Simulation summary

binary-encounter-Bethe (BEB) theory on Hartree-Fock orbitals with an ωB97M-V threshold predicts that gaseous W(iPr)Cl5 (name: pentachloro(isopropyl)tungsten) (remark: not checked against measurements; Hartree-Fock's electronic state may differ from DFT's) has a total electron impact ionisation cross-section at 70 eV of 26.5 Å², a total electron impact ionisation cross-section at 100 eV of 25.8 Å², a total electron impact ionisation cross-section at 200 eV of 20.3 Å², a total electron impact ionisation cross-section at 500 eV of 11.8 Å² and a total electron impact ionisation cross-section at 1000 eV of 7.13 Å².
HSE06 on r2SCAN+rVV10 geometries predicts that wurtzite Al$_{0.75}$Sc$_{0.25}$N doped with 8.33% La on the cation sites (ε = -1% (biaxial), (0001) film, Al$_{32}$Sc$_{12}$La$_{4}$N$_{48}$ SQS supercell, collective wurtzite-to-wurtzite inversion via the layered-hexagonal geometry) has a theoretical E$_{gap}$ (at the transition state) of 2.62 eV.
r2SCAN+rVV10 gives HfCl4 adsorbed on a full inhibitor layer of butanethiol (bound by BuSH + OH* → C4H9S* + H2O; 5.7 per nm²) on wz-CoO(0001) with 5.7 bridging OH nm⁻², as a model of the native oxide on cobalt (supercell area of 1.40 nm²) (remark: not checked against measurements) an E$_{ads}$ of the molecule (negative = bound) of -0.33 eV.
ωB97M-V/SMD//B3LYP-D4 predicts that the third TS of the aqueous Si(OH)$_{3}$-OSiH$_{3}$ + HF reaction (Si-O bond-breaking pathway, cluster model of SiO$_{2}$) (3 further explicit waters, etchant at 1 mol/L, associative path; at this point: Si-O breaks) has a Wiberg bond index (WBI) for the Si-O bond to the departing group of 0.19, a partial charge on the central Si from IAO population analysis of 1.96 e and an IAO atomic charge on the departing O atom of -0.87 e.